Within DFT (r2SCAN), Ga2InAlP3As in No. 8 is found to have an average volume per atom of 22.2 Å^3/atom.
CuAuSb in No. 216 was studied in DFT (LDA), where its average volume per atom equals 19.9 Å^3/atom.
Within optB86b-vdW, In2Ag2MgSr in No. 164 is found to have an average volume per atom of 24.4 Å^3/atom.
BiInTi6 in No. 187 was studied in PET-MAD-S 1.6 (machine-learned potential), where its average volume per atom equals 18.3 Å^3/atom.
Within r²SCAN+D3(BJ)+SOC, RuTiGe in No. 194 is found to have an average volume per atom of 14.3 Å^3/atom.
CuSiAsTe in No. 160 was studied in TM, where its average volume per atom equals 22.9 Å^3/atom.
Within SCAN, PdIn in P6/mmm is found to have an average volume per atom of 20.1 Å^3/atom.
Within hybrid DFT (HSE06), Mg4As2O in I4/mmm is found to have an average volume per atom of 16.5 Å^3/atom.
Within PET-OMat-S (machine-learned potential), PbB2Se4 in No. 97 is found to have an average volume per atom of 22.9 Å^3/atom.
Ge8SiC in Imm2 (-3.6% biaxial strain in the (001) plane) was studied in vdW-DF-C09, where its average volume per atom equals 19.9 Å^3/atom.
Within hybrid DFT (HSE06), AuLiBa2As2 in No. 187 (ε_biax = +1% in the (10-10) plane) is found to have an average volume per atom of 27.7 Å^3/atom.
Ga5N4As in No. 160 was studied in r²SCAN+SOC, where its average volume per atom equals 13.3 Å^3/atom.
Within LAK, SnGeSi2O8 in C2/m is found to have an average volume per atom of 9.3 Å^3/atom.
Within GAM, Ga4PNAs2 in No. 6 is found to have an average volume per atom of 20.3 Å^3/atom.
SiAs in No. 107 was studied in PET-OMat-S (machine-learned potential), where its average volume per atom equals 18.9 Å^3/atom.
Al2In3AsSb4 in No. 160 (ε_biax = +2% in the (10-10) plane) was studied in SevenNet-0 (machine-learned potential), where its average volume per atom equals 33.1 Å^3/atom.
SnBa2GeO6 in No. 4 was studied in vdW-DF2, where its average volume per atom equals 19.2 Å^3/atom.
Within MS-PBEl, Al4Cu3Ti in No. 123 is found to have an average volume per atom of 13.9 Å^3/atom.
HgCd2SSe2 in No. 156 was studied in hybrid DFT (HSE06), where its average volume per atom equals 28.0 Å^3/atom.
CaO3 in Aea2 (+1% biaxial strain in the (001) plane) was studied in DFT (PBEsol), where its average volume per atom equals 12.0 Å^3/atom.
Within DFT (LDA), CrIr3 in Pm-3m (-1.5% biaxial strain in the (110) plane) is found to have an average volume per atom of 13.0 Å^3/atom.
PtWS3Se in No. 8 was studied in rVV10, where its average volume per atom equals 20.4 Å^3/atom.
Cu2NiSr in No. 160 was studied in AM05, where its average volume per atom equals 18.8 Å^3/atom.
Within r²SCAN+D3(BJ), HfSnS3Se in Pm is found to have an average volume per atom of 23.8 Å^3/atom.